Computed values

| formula | system | theory | remark | core-level Pd 3d5/2 binding energy (from the Fermi level, calibrated to one measured line) [eV] | core-level Pd 3d5/2 binding-energy shift (relative to the substrate's own line) [eV] |
|---|---|---|---|---|---|
| pristine palladium (111) substrate | surface Pd atom (bonded to 9 Pd, and to 2 C of the adsorbate; 0.1 Å above the adsorbate-free surface's top heavy atom) beside intact adsorbed acetylacetone (enol), coverage 0.95 per nm² | RPBE ΔSCF on r2SCAN+rVV10 geometries | its lab check passed, but had no case like this | 335.71 | 0.62 |